First-principles data

r2SCAN meta-GGA predicts that a C–H defect pair (Cᵢ–Hᵢ) in diamond (carbon) (q = +1) (remark: such values missed their lab check) has an initial-state C 1s core-level binding energy shift relative to the pristine crystal for an atom 3.3 Å from the defect center of 1.10 eV and an initial-state C 1s core-level binding energy shift relative to the pristine crystal for an atom 3.5 Å from the defect center of 1.06 eV.
r2SCAN meta-GGA predicts that Y on Si's site in 4H-SiC (P63mc) (4H polytype, charge -1, on the Si site with 4 C at 1.88 to 1.89 Å) (remark: such values missed their lab check) has an initial-state ΔEB(C 1s) w.r.t. perfect crystal (avg. of 3 atoms at r = 2.2 Å from defect center, lower-valued of 2 site types at this r) of -1.49 eV, an initial-state ΔEB(C 1s) w.r.t. perfect crystal (one atom at r = 2.2 Å from defect center, higher-valued of 2 site types at this r) of -1.41 eV and an initial-state C 1s core-level binding energy shift relative to the pristine crystal for an atom 3.0 Å from the defect center of -0.04 eV.